| Crystal | Symmetry | System | Functional | Result | observed |
|---|---|---|---|---|---|
| In3Te4 | R-3m | - | r2SCAN+rVV10 | thermal expansion coefficient along the a axis at 300 K 17.0 ppm/K; thermal expansion coefficient along the b axis at 300 K 17.0 ppm/K; c-axis CTE at 300 K 26.0 ppm/K | - |
| VMoO5 | P4/n, No. 85 | - | PBEsol+U | ωLO,max 1015 cm-1 | - |
| BaYAgSe3 | Cmcm | holes | r2SCAN + spin-orbit coupling | peak thermoelectric power factor per relaxation time at 300 K 4.7 ×10¹⁰ W/(m K² s); peak thermoelectric power factor per relaxation time at 600 K 14 ×10¹⁰ W/(m K² s); peak thermoelectric power factor per relaxation time at 900 K 24 ×10¹⁰ W/(m K² s) | - |
| ordered Mg0.5Zn0.5S | Pmn2_1, No. 31 | holes in the valence band | HSE06 + spin-orbit coupling | peak thermoelectric power factor per relaxation time at 300 K 12 ×10¹⁰ W/(m K² s); peak thermoelectric power factor per relaxation time at 600 K 34 ×10¹⁰ W/(m K² s); peak thermoelectric power factor per relaxation time at 900 K 54 ×10¹⁰ W/(m K² s) | - |
| RbAuI3 | C2/m, No. 12 | - | HSE06 + spin-orbit coupling | electrical conductivity per relaxation time σ/τ of the undoped material at 600 K 0.0061 ×10¹⁸ per Ω m s; electrical conductivity per relaxation time σ/τ of the undoped material at 900 K 0.12 ×10¹⁸ per Ω m s | - |
| trigonal K2GeF6 | - | - | r2SCAN meta-GGA | ε∞ 2.03; ionic contribution to the dielectric constant 4.26; index of refraction (n) 1.42; n_max − n_min 0.012; sub-gap reflectivity R 0.031; electronic polarizability 7.66 Å³ per formula unit | refractive index = 1.381 (at 589 nm, least principal value) |
| ordered GaAs0.25P0.75 | P-43m, No. 215 | - | r2SCAN meta-GGA | mean linear thermal expansivity at 100 K 1.8 ppm/K; mean linear thermal expansivity at 200 K 4.6 ppm/K; mean linear thermal expansivity at 300 K 5.6 ppm/K; mean linear thermal expansivity at 400 K 6.1 ppm/K; mean linear thermal expansivity at 500 K 6.3 ppm/K; mean linear thermal expansivity at 700 K 6.5 ppm/K | - |
| Ag6TeO6 | R-3, No. 148 | - | r2SCAN meta-GGA | 1D u_rms(Ag) at 298 K 0.165 angstrom; 1D u_rms(Te) at 298 K 0.113 angstrom; 1D u_rms(O) at 298 K 0.135 angstrom | - |
| Ba3MgRuIrO9 | P-3m1, No. 164 | Ba 3d photoelectron line, reference: barium, in space group 229 | r2SCAN meta-GGA | BE relative to the VBM 779.05 eV; ΔBE -1.45 eV; initial-state shift -2.91 eV; final-state relaxation component of ΔBE 1.46 eV | - |
| Ga2Te3 | Imm2, No. 44 | absolute temperature 600 K | r2SCAN+rVV10 | phonon thermal conductivity (κph) 1.8 W m⁻¹ K⁻¹; lattice contribution to thermal conductivity in the isotopically pure limit 1.8 W m⁻¹ K⁻¹; lattice thermal conductivity of a polycrystal with 100 nm grains 1.5 W m⁻¹ K⁻¹; lattice contribution to the thermal diffusivity 1.4 mm²/s; constant-volume heat capacity 1.31 MJ/(m³ K); anharmonic linewidth/frequency (heat-capacity-weighted, %) 2.8 | - |
| CaZnOSe | P6_3mc, No. 186 | CB electrons | r2SCAN + spin-orbit coupling | Seebeck coefficient at 900 K and a carrier concentration of 1e+18 cm⁻³ -454 μV K⁻¹; Seebeck coefficient at 900 K and a carrier concentration of 1e+19 cm⁻³ -261 μV K⁻¹; Seebeck coefficient at 900 K and a carrier concentration of 1e+20 cm⁻³ -103 μV K⁻¹ | - |
| Na2Ge2S5 | Cmcm | - | r2SCAN meta-GGA | electron Fröhlich coupling constant 3.57; polaronic binding energy of a conduction electron 80 meV; electron effective mass including polaronic renormalisation 2.0 m_e; average LO phonon energy 21 meV | - |